Calculated properties

Formula  Symmetry  Theory  Re ε_r at 633 nm wavelength  Imaginary part of the dielectric function at 633 nm
Mg4RhPt2  R-3m  r2SCAN meta-GGA  -8.9  17
hexagonal AuV4SiC2  P-6m2  r2SCAN meta-GGA  -5.9  22